We ran r2SCAN+U on LiCoCrO3 (space group C2/m) and found that its ΔE$_{f}$ is -2.00 eV atom⁻¹.

When monoclinic RbAg$_{3}$S$_{2}$ (space group C2/m) is calculated with PBE, the ΔE$_{f}$ is -0.39 eV atom⁻¹.

We ran r2SCAN on orthorhombic NaGaH$_{2}$ (space group Pnma) and found that its ΔE$_{f}$ is -0.22 eV atom⁻¹.

We ran PBE on rhombohedral Na$_{3}$GdCl$_{6}$ (space group R$\bar{3}$) and found that its ΔE$_{f}$ is -2.05 eV atom⁻¹.